First-principles data

At the GGA-PBE level, a neutral Se-on-S antisite (site 3 of 4) in a sheet of HfSn2S4Se2 (27-atom cell) shows an out-of-plane distance between the outermost atoms of 3.358 Å, a mean radial displacement of the defect's first coordination shell (positive outward) of 0.014 Å and a largest displacement of a host atom of 0.104 Å.

According to PBE+D3(BJ), a nanosheet of tetragonal CuSnO2 (P4mm, tetragonal) (1-layer) has an E_f of -0.70 eV per atom.

At the revPBE level, tetragonal Si2GeC (P-4m2, tetragonal) shows a mean atomic volume of 15.7 Å³/atom.

According to GGA-PBE, Bi substituting for Se in WSSe (P-6m2) (1 in 8) (remark: doubtful: it includes the strain energy of another functional's geometry) has a substitutional energy of 2.36 eV.

According to WC, nitrogen incorporated on the oxygen sublattice in PdCoO2 delafossite (x_N = 25%) (remark: doubtful) has a density of states within about 0.4 eV of the Fermi energy of 0.608 states/eV per atom and a spin polarisation of the electronic states near the Fermi level of -20.72 %.

At the r²SCAN level, oxygen incorporated on the nitrogen sublattice (next to 4 Ga) in monoclinic Ga3AlN2P2 (Cm, monoclinic) (substitution level 1/8) shows a substitutional energy of -1.29 eV.

At the PBE0 level, Zn5HgS4Se2 (Cm) shows a calculated E_gap of 3.06 eV.

At the MACE-MPA-0 (machine-learned potential) level, hexagonal tin diselenide (P6222, hexagonal) (remark: doubtful: it relaxed to a cell whose proportions differ from the given one's by over 8%) shows an E_f of -0.17 eV per atom. Experiment gives SnSe2 (P-3m1) a formation enthalpy of -0.41919 eV/atom.

At the GGA-PBEsol level, the (10-10) hexagonal zirconium nitride surface (P63/mmc, hexagonal) (5.5 Å thick film) shows an avg. NN distance rNN of 2.189 Å, an extent of the slab's atomic coordinates along the surface normal of 3.936 Å and a shortest interatomic contact of 2.166 Å.

According to HSEsol, a neutral O interstitial in ReAg2Cl6 (R-3) (36-atom cell) (remark: not the ground state; doubtful) has a calculated largest energy gap near the Fermi level of 1.280 eV, a calculated E_LUMO − E_HOMO of 1.280 eV, a total magnetic moment per cell of 8 μ_B and a largest atomic spin magnetic moment of 2.591 μ_B.

At the HSEsol level, Bi3SbSe3Te3 (Cm) shows a calculated E_gap of 0.47 eV.

At the GGA-PBEsol level, the (11-20) trigonal YScAlN3 surface (P3m1, trigonal) (6.4 Å thick film) shows an electron affinity χ of 2.06 eV.